Calculations on CrO (space group P4₂/mmc) with PBEsol (remark: not the ground state) yield a lattice constant a of 2.960 Å, a lattice constant c of 5.097 Å, a density of 5.056 g/cm³ and a mean distance to the nearest neighbour of 1.953 Å.